{"formula": "gaseous SnH2(py)", "case": "name: dihydrido(pyridine)tin", "xc": "binary-encounter-Bethe (BEB) theory on Hartree-Fock orbitals with an ωB97M-V threshold", "remark": "not checked against measurements", "k_iz (Maxwellian, T_e = 2 eV) [m³/s]": 1.5e-15, "k_iz (Maxwellian, T_e = 3 eV) [m³/s]": 7.9e-15, "k_iz (Maxwellian, T_e = 5 eV) [m³/s]": 3.6e-14, "k_iz (Maxwellian, T_e = 10 eV) [m³/s]": 1.5e-13}
{"formula": "gaseous InCpMe2", "case": "name: (cyclopentadienyl)dimethylindium", "xc": "binary-encounter-Bethe (BEB) theory on Hartree-Fock orbitals with an ωB97M-V threshold", "remark": "not checked against measurements", "k_iz (Maxwellian, T_e = 2 eV) [m³/s]": 1.1e-15, "k_iz (Maxwellian, T_e = 3 eV) [m³/s]": 6.7e-15, "k_iz (Maxwellian, T_e = 5 eV) [m³/s]": 3.5e-14, "k_iz (Maxwellian, T_e = 10 eV) [m³/s]": 1.6e-13}
{"formula": "gaseous AlClBr", "case": "name: bromochloroaluminium", "xc": "binary-encounter-Bethe (BEB) theory on Hartree-Fock orbitals with an ωB97M-V threshold", "remark": "not checked against measurements", "k_iz (Maxwellian, T_e = 2 eV) [m³/s]": 3.9e-16, "k_iz (Maxwellian, T_e = 3 eV) [m³/s]": 2.9e-15, "k_iz (Maxwellian, T_e = 5 eV) [m³/s]": 1.7e-14, "k_iz (Maxwellian, T_e = 10 eV) [m³/s]": 8.2e-14}
{"formula": "gaseous MoCl3Br2", "case": "name: dibromotrichloromolybdenum", "xc": "binary-encounter-Bethe (BEB) theory on Hartree-Fock orbitals with an ωB97M-V threshold", "remark": "not checked against measurements; its ionization threshold is unsure; Hartree-Fock's electronic state may differ from DFT's", "k_iz (Maxwellian, T_e = 2 eV) [m³/s]": 3.8e-16, "k_iz (Maxwellian, T_e = 3 eV) [m³/s]": 3.6e-15, "k_iz (Maxwellian, T_e = 5 eV) [m³/s]": 2.6e-14, "k_iz (Maxwellian, T_e = 10 eV) [m³/s]": 1.4e-13}
{"formula": "gaseous SnFI", "case": "name: fluoroiodotin", "xc": "binary-encounter-Bethe (BEB) theory on Hartree-Fock orbitals with an ωB97M-V threshold", "remark": "not checked against measurements", "k_iz (Maxwellian, T_e = 2 eV) [m³/s]": 5e-16, "k_iz (Maxwellian, T_e = 3 eV) [m³/s]": 3.5e-15, "k_iz (Maxwellian, T_e = 5 eV) [m³/s]": 2e-14, "k_iz (Maxwellian, T_e = 10 eV) [m³/s]": 8.5e-14}
{"formula": "gaseous AgCl", "case": "name: silver monochloride", "xc": "binary-encounter-Bethe (BEB) theory on Hartree-Fock orbitals with an ωB97M-V threshold", "remark": "not checked against measurements; Hartree-Fock's electronic state may differ from DFT's", "k_iz (Maxwellian, T_e = 2 eV) [m³/s]": 3.5e-16, "k_iz (Maxwellian, T_e = 3 eV) [m³/s]": 2.6e-15, "k_iz (Maxwellian, T_e = 5 eV) [m³/s]": 1.5e-14, "k_iz (Maxwellian, T_e = 10 eV) [m³/s]": 6.9e-14}
{"formula": "gaseous SBr", "case": "name: sulfur monobromide", "xc": "binary-encounter-Bethe (BEB) theory on Hartree-Fock orbitals with an ωB97M-V threshold", "remark": "not checked against measurements", "k_iz (Maxwellian, T_e = 2 eV) [m³/s]": 2.5e-16, "k_iz (Maxwellian, T_e = 3 eV) [m³/s]": 2e-15, "k_iz (Maxwellian, T_e = 5 eV) [m³/s]": 1.2e-14, "k_iz (Maxwellian, T_e = 10 eV) [m³/s]": 5.8e-14}
{"formula": "gaseous Ag(OH)", "case": "name: hydroxosilver", "xc": "binary-encounter-Bethe (BEB) theory on Hartree-Fock orbitals with an ωB97M-V threshold", "remark": "not checked against measurements; Hartree-Fock's electronic state may differ from DFT's", "k_iz (Maxwellian, T_e = 2 eV) [m³/s]": 2.3e-16, "k_iz (Maxwellian, T_e = 3 eV) [m³/s]": 1.7e-15, "k_iz (Maxwellian, T_e = 5 eV) [m³/s]": 1e-14, "k_iz (Maxwellian, T_e = 10 eV) [m³/s]": 5e-14}